Simulation summary

We ran r²SCAN+rVV10 on a surface Pd atom (bonded to 9 Pd, and to Cl of the adsorbate; 0.1 Å above the adsorbate-free surface's top heavy atom) beside reacted SiHCl3 (split into Cl3Si (on Pd) and H (on Pd)) on bare Pd(111) slab (adsorbed at an areal density of 0.95/nm²) (remark: other products may be lower) and found that its d_min(Pd–Pd) is 2.76 Å, its largest bond length d(Pd–Pd) is 2.83 Å and its distance from surface Pd to the bonded Cl atom of the adsorbate is 2.52 Å.